At the DFT (r2SCAN) level, vanadium replacing Ti in tetragonal LaTiAlGe₂ (I4̄m2) (1 in 5) shows a density of electronic states g(E) within roughly 0.4 eV on either side of the Fermi level of 0.650 states/eV per atom, a spin polarization near the Fermi level of 1.83 %, a total spin moment ms of the cell of 1.809 μB and a maximum local spin moment of 2.293 μB. At the v2-sregTM level, triclinic TiMo₆CrN₈ (P1̄) shows a density of electronic states g(E) within roughly 0.4 eV on either side of the Fermi level of 0.406 states/eV per atom. According to LAK, Pb replacing Sn in cubic Nb₆IrSn (Pm3̄) (1 in 4) has a density of electronic states g(E) within roughly 0.4 eV on either side of the Fermi level of 0.933 states/eV per atom. At the DFT (r2SCAN) level, Sc replacing Zr in hexagonal ZrP (6.25% Sc) (remark: doubtful: differences from other cells or methods may come from unequal k-meshes, smearings or other settings) shows a density of electronic states g(E) within roughly 0.4 eV on either side of the Fermi level of 0.310 states/eV per atom. At the rev-vdW-DF2 level, monoclinic As₈Te₃ (C2/m) (remark: doubtful: the average over energy may be far from the value at the Fermi level itself, and can even change the other way) shows a density of electronic states g(E) within roughly 0.4 eV on either side of the Fermi level of 0.208 states/eV per atom. At the MS1 level, tetragonal Sc₅SiSe₄ (I4/m) shows a density of electronic states g(E) within roughly 0.4 eV on either side of the Fermi level of 0.447 states/eV per atom. At the optB86b-vdW level, La replacing Sr (4-fold site) in tetragonal Sr₅Ge₃ (I4/mcm) (10% La) (remark: doubtful: the average over energy may be far from the value at the Fermi level itself, and can even change the other way) shows a density of electronic states g(E) within roughly 0.4 eV on either side of the Fermi level of 0.417 states/eV per atom. At the DFT (r2SCAN) level, tetragonal FeRh₄ (I4/mmm) (remark: not the ground state) shows a density of electronic states g(E) within roughly 0.4 eV on either side of the Fermi level of 1.206 states/eV per atom, a spin polarization near the Fermi level of -4.16 % and a maximum local spin moment of 3.267 μB. At the DFT (r2SCAN) level, Mg replacing Zn in monoclinic BaSr₂Zn (C2/m) (1 in 8) shows a density of electronic states g(E) within roughly 0.4 eV on either side of the Fermi level of 0.983 states/eV per atom. At the DFT (r2SCAN) level, a neutral O vacancy (next to 4 Mg and 2 Mn) in tetragonal Mg₆CrMnO₈ (P4/mmm) (32-atom cell) shows a density of electronic states g(E) within roughly 0.4 eV on either side of the Fermi level of 0.120 states/eV per atom, a spin polarization near the Fermi level of -25.40 %, a total spin moment ms of the cell of 17.27 μB and a maximum local spin moment of 4.179 μB. According to hybrid DFT (HSE06), Cu3Au-type TiPt₃ has a density of electronic states g(E) within roughly 0.4 eV on either side of the Fermi level of 0.330 states/eV per atom. According to optB88-vdW, Sc2Fe3Ir (R-3m) has a density of electronic states g(E) within roughly 0.4 eV on either side of the Fermi level of 0.902 states/eV per atom, a spin polarization near the Fermi level of -13.81 % and a maximum local spin moment of 1.768 μB. According to HSE06+D3(BJ), a neutral Ti-on-Sn antisite (site 2 of 3) in trigonal TiSn₃NbS₁₀ (P3m1) (45-atom cell) has a density of electronic states g(E) within roughly 0.4 eV on either side of the Fermi level of 0.177 states/eV per atom. According to hybrid DFT (HSE06), W substituting for Au in AuIn2 (Fm-3m) (1 in 8) has a density of electronic states g(E) within roughly 0.4 eV on either side of the Fermi level of 0.329 states/eV per atom. At the optB88-vdW level, neutral He in an interstitial position in trigonal Pd₂SnSe₃ (P3̄) (36-atom cell) shows a density of electronic states g(E) within roughly 0.4 eV on either side of the Fermi level of 0.489 states/eV per atom. At the hybrid DFT (HSE06) level, RuSnPb (Ima2) shows a density of electronic states g(E) within roughly 0.4 eV on either side of the Fermi level of 0.507 states/eV per atom, a Hill-averaged shear modulus GH of 58.39 GPa, a Young's modulus (Voigt–Reuss–Hill average) of 150.7 GPa, a highest phonon frequency at q = 0 for the cell used in the calculation of 210.8 cm⁻¹, a ΔE_mix vs. I4/mcm RuSn₂ and I4/mcm RuPb₂ of 18.53 meV atom⁻¹ and a Voigt-Reuss-Hill Poisson ratio ν_VRH of 0.290. According to DFT (r2SCAN), a neutral Ba vacancy in hexagonal Ba₂Au₂SnAs (P6̄m2) (24-atom cell) has a density of electronic states g(E) within roughly 0.4 eV on either side of the Fermi level of 0.496 states/eV per atom. At the r²SCAN+SOC level, Cs5Hg19 (I4/m) shows a density of electronic states g(E) within roughly 0.4 eV on either side of the Fermi level of 0.429 states/eV per atom. At the hybrid DFT (HSE06) level, a neutral Se interstitial in Ni2Se3 (R-3c) (30-atom cell) shows a density of electronic states g(E) within roughly 0.4 eV on either side of the Fermi level of 0.467 states/eV per atom. At the DFT-PBEsol level, monoclinic HfNiSiGe (Pm) shows a density of electronic states g(E) within roughly 0.4 eV on either side of the Fermi level of 0.274 states/eV per atom and a ΔE_mix vs. Cmcm HfNiSi₂ and Cmcm HfNiGe₂ of 21.16 meV atom⁻¹. According to DFT (r2SCAN), a neutral As vacancy in rhombohedral Al₂PAs (R3̄m) (32-atom cell) has a density of electronic states g(E) within roughly 0.4 eV on either side of the Fermi level of 0.196 states/eV per atom. According to optB88-vdW, a neutral C interstitial in Sr2MgIr4Ge3 (P-4m2) (30-atom cell) has a density of electronic states g(E) within roughly 0.4 eV on either side of the Fermi level of 0.395 states/eV per atom. At the DFT (r2SCAN) level, Fe replacing Co in tetragonal Co₄PdSe₈ (I4̄m2) (1 in 8) shows a density of electronic states g(E) within roughly 0.4 eV on either side of the Fermi level of 0.509 states/eV per atom, a spin polarization near the Fermi level of -0.33 %, a total spin moment ms of the cell of 2.093 μB and a maximum local spin moment of 2.661 μB. According to DFT (LDA), cubic Fe₂GaAl (Fm3̄m) has a density of electronic states g(E) within roughly 0.4 eV on either side of the Fermi level of 1.167 states/eV per atom, a spin polarization near the Fermi level of -50.44 % and a maximum local spin moment of 0.650 μB. At the HISS level, Cd replacing Ca in monoclinic BaCaLa₂Rh (P2/m) (1 in 6) shows a density of electronic states g(E) within roughly 0.4 eV on either side of the Fermi level of 0.715 states/eV per atom. At the DFT-PBEsol level, Y replacing Ca in rhombohedral SrCa₂Mg₉ (R3̄m) (1 in 8) shows a density of electronic states g(E) within roughly 0.4 eV on either side of the Fermi level of 0.641 states/eV per atom. At the HSE03 level, P replacing N (site 2 of 2) in monoclinic Hf₇TiC₆N₂ (Cm) (1 in 4) shows a density of electronic states g(E) within roughly 0.4 eV on either side of the Fermi level of 0.125 states/eV per atom. According to DFT-PBEsol, Cu replacing Au in tetragonal Pt₆AuSn (P4/mmm) (1 in 4) has a density of electronic states g(E) within roughly 0.4 eV on either side of the Fermi level of 0.879 states/eV per atom. At the DFT (LDA) level, Cd replacing Nb in trigonal NbS (P3m1) (1 in 18) shows a density of electronic states g(E) within roughly 0.4 eV on either side of the Fermi level of 0.616 states/eV per atom. According to DFT-PBEsol, cubic La₃CSb (Pm3̄m) has a density of electronic states g(E) within roughly 0.4 eV on either side of the Fermi level of 0.728 states/eV per atom, a Hill-averaged shear modulus GH of 40.92 GPa, a Young's modulus (Voigt–Reuss–Hill average) of 102.5 GPa, a c11 of 141.5 GPa, a c12 of 32.68 GPa and a c44 of 33.77 GPa. At the DFT (LDA) level, ScNi2 (Fd-3m) shows a density of electronic states g(E) within roughly 0.4 eV on either side of the Fermi level of 0.817 states/eV per atom. According to HSE12s, tetragonal TaMo (P4mm) has a density of electronic states g(E) within roughly 0.4 eV on either side of the Fermi level of 0.607 states/eV per atom.